Computed values

K substituting for Sr in SrLaAuSTe2 (space group Cmcm) (1 in 6) was studied in r²SCAN (remark: doubtful: the cells may differ in a second way, such as a distortion that only some of them made, so their differences needn't come from the stated change), where its lattice constant a equals 4.523 Å, its unit cell dimension b equals 14.73 Å, its c-axis lattice parameter equals 10.89 Å, its mean dopant–neighbour distance over the 9 closest atoms equals 3.518 Å and its ΔV/V (per-atom volumes) equals 2.748 %.